Computed values

Crystal & Theory & Remark & ΔE_ads from the free atom (negative = exothermic) [eV] \\
\hline
single Co adatom on one pseudomorphic layer of Cu grown on Rh(111) & r2SCAN+rVV10 & this method missed its lab check on metal adatoms; the slab's magnetism may be an artefact; the added element's arrangement is assumed & -3.369 \\
adsorbed Au monomer on compressively strained Cu(110) (3%, biaxial) & r2SCAN+rVV10 & this method missed its lab check on metal adatoms & -4.006 \\
one Mo atom adsorbed on two Ag monolayers grown pseudomorphically on Pt(111) & r2SCAN+rVV10 & this method missed its lab check on metal adatoms; the slab's magnetism may be an artefact; the added element's arrangement is assumed & -2.043 \\